Calculated properties

Formula & Space group & Functional & Result & expt. \\
\hline
SnCl3F & C2221 & r2SCAN+rVV10 & highest vibration at Γ, without the longitudinal shift 477 cm⁻¹; strongest Raman line between 120 and 400 cm⁻¹ 359 cm⁻¹; scattering efficiency of the strongest Raman line between 120 and 400 cm⁻¹ 336.4 10⁻⁹ per cm and steradian; scattering efficiency of all the Raman lines between 120 and 400 cm⁻¹, longitudinal ones aside 371.2 10⁻⁹ per cm and steradian; share of the strongest Raman line between 120 and 400 cm⁻¹ in the spectrum's area 39 % & - \\
K5AuO2I2 & Pbam, #55 & r2SCAN+rVV10 & net magnetic moment 0.00 μB/atom & - \\
NaYCo2O4 & P4/mmm, #123 & r2SCAN & net magnetic moment 0.00 μB/atom & - \\
NdOBr & P4/nmm & r2SCAN+D4 & formation energy -3.21 eV/atom & - \\
BiPO4 & C2, #5 & HSE06 & calculated band gap 5.07 eV & BiPO4 (phase not stated): band gap = 3.85 eV \\
NaTlCl4 & P4/nbm & r2SCAN & density 3.50 g/cm³; energy above competing phases 76 meV/atom; cohesive energy 2.60 eV/atom & - \\
ScH & P-3m1 & r2SCAN & density 2.89 g/cm³; energy above competing phases 26 meV/atom; cohesive energy 3.72 eV/atom; states at Fermi level 0.31 per eV per atom & - \\
CsNa2NbSe4 & I-42m, #121 & HSE06 & calculated band gap 2.53 eV & - \\